Calculated properties

Formula & Space group & System & Functional & Remark & Result & measured \\
\hline
monoclinic AgYS2 & P21/c & - & DFT-r2SCAN & - & computed band gap 2.0 eV & - \\
double perovskite strontium zinc tungstate & P21/c & - & DFT-r2SCAN & - & E_form -2.7 eV per atom & - \\
trigonal SnCs4SbF3 & P3m1 & - & rev-vdW-DF2 & - & density 4.82 g/cc; ΔE vs. competing phases 10 meV/atom & - \\
tetragonal FeYSi & P4/nmm & - & DFT-PBE & - & V/N 18 Å3/atom & - \\
ScAu2Al & Fm-3m & - & DFT-r2SCAN & - & frequency of the highest optical mode at q = 0 neglecting LO–TO splitting 236 cm^-1; lowest optical phonon frequency 62 cm^-1; phonon ω_rms 145 cm^-1 & - \\
cubic Na2BeC2N4 & Pn-3m & - & DFT-PBEsol & - & V/N 16 Å3/atom & - \\
trigonal Mo2WSe4S2 & P3m1 & - & r²SCAN+D4 & - & electron density-of-states effective mass 1.14 m0; minimum interband spacing to the next-higher band over near-edge electron states 0.59 eV; effective electron mass mn* in the direction of lowest mass 0.29 m0; CB to CB+1 separation ΔE at the CBM k-point 0.66 eV; hole density-of-states effective mass 0.87 m0; smallest energy separation to the next band among states near the valence band maximum 0.11 eV & - \\
triclinic V4ZnCdO12 & P-1 & - & DFT-r2SCAN & - & density 4.61 g/cc; ΔE vs. competing phases 4 meV/atom; cohesive energy (E_coh) 5.39 eV per atom & - \\
monoclinic zirconium tritelluride & P21/m & wavelength: 633, thickness: 10 & DFT-r2SCAN & - & lowest principal plasma energy 0.94 eV; R(633 nm) 41 %; negative of the ratio of the real to the imaginary part of the permittivity at 633 nm 0.00; color coordinate L* 67; CIE a* 4; b* color value (+ yellow, − blue) 2 & - \\
Cu2ZnGeTe4 & I-4 & - & a relaxation time of 10 fs in r²SCAN with spin-orbit coupling & - & (S²σ)_max for hole doping (CRTA, τ = 10 fs, T = 600 K) 12.7 μW/(cm K²) & - \\
monoclinic ZnHgF4 & P2/c & - & DFT-r2SCAN & - & V/N 13 Å3/atom & - \\
tetragonal CuLi3S2 & P-4m2 & - & DFT-HSE06 & - & E_form -1.2 eV per atom & - \\
Lu3NiGa3Ge2 & P-62m & - & r²SCAN, from the Fermi surface & - & average plasma frequency ωp 3.69 eV & - \\
tetragonal Pb3IBrF4 & I4mm & - & DFT-HSE06 & - & computed min. direct gap 3.48 eV & - \\
tetragonal NbSrN2 & P4/nmm & - & DFT-r2SCAN & - & magnetic moment 0.0 μ_B/atom & - \\
ScNb2Zn2 & I4/mmm & - & DFT-r2SCAN & - & V/N 18 Å3/atom & - \\
Pb2OF2 & P42/nmc & - & r²SCAN+rVV10 & - & density 8.35 g/cc; ΔE vs. competing phases -1 meV/atom; cohesive energy (E_coh) 4.23 eV per atom & density 8.16 g/cm³ (single crystal, measured density) \\
Li2O & Fm-3m & - & DD-r²SCANH & - & smallest vertical gap relative to the band gap Eg, both from DD-r2SCANH 0.53 eV & - \\
tetragonal Ir2Ba3B2 & I4/mcm & - & DFT-r2SCAN & - & E_form -0.3 eV per atom & - \\
cubic Rh3La4 & I-43d & - & DFT-r2SCAN & - & E_form -0.7 eV per atom & - \\
orthorhombic BiLuS2I2 & Pmmn & - & r²SCAN+D4 & - & E_form -1.2 eV per atom & - \\
monoclinic mercury(II) thiocyanate & C2/m & - & r²SCAN+rVV10 & - & E_form 0.3 eV per atom & formation enthalpy 200.8 kJ/mol (298.15 K) \\
GeBrF & P212121 & - & r²SCAN+rVV10 & - & E_form -1.3 eV per atom & - \\
tetragonal SnGaLiS4 & I-4 & - & DD-r²SCANH with spin-orbit coupling & - & computed band gap 3.8 eV & - \\
CaBeC & P4/nmm & - & DFT-r2SCAN & - & density 2.34 g/cc; cohesive energy (E_coh) 4.61 eV per atom; electronic density of states at the Fermi level N(EF) 0.264 per eV per atom & - \\
hexagonal Nb3Hg4S6 & P-62m & - & r²SCAN+rVV10 & - & V/N 20 Å3/atom & - \\
tetragonal PdHf2Sb3 & P-4m2 & - & DFT-r2SCAN & - & electrical resistivity due to phonon scattering at 300 K in the direction of highest conductivity, calculated with r²SCAN 30.34 μΩ·cm & - \\
orthorhombic CuBaNaO3 & Cmcm & - & r²SCAN+rVV10 with independent particles and HSE06's gap, where absorption reaches 1 per μm & by direct transitions alone, 0.06 eV above the indirect gap & absorption onset (α = 1 μm⁻¹) 1.77 eV & - \\
hexagonal AuYAs & P63/mmc & - & DFT-HSE06 & - & computed band gap 0.0 eV & - \\
orthorhombic ZrBa2Te4 & Pbam & - & r²SCAN+rVV10 & - & V/N 38 Å3/atom & - \\
triclinic sodium hexafluoroyttrate & P-1 & - & r²SCAN, an upper bound & - & energy gain from the polar distortion 0.0 meV/atom; polarisation reversal barrier 0.0 meV/atom & - \\
rhombohedral Bi2GeTe4 & R-3m & - & HSE06 with spin-orbit coupling & - & conduction-band-edge spin splitting calculated with HSE06 0.000 meV; Eg (HSE06+SOC) 0.09 eV; VBM spin splitting (HSE06) 0.000 meV; Rashba spin-orbit coupling parameter at the bottom of the conduction band in HSE06 0.00 eV Å; HSE06 Rashba coefficient αR at the VBM 0.00 eV Å; HSE06 lowest direct band gap minus fundamental band gap, both including spin–orbit coupling 0.01 eV & band gap 0.18 eV \\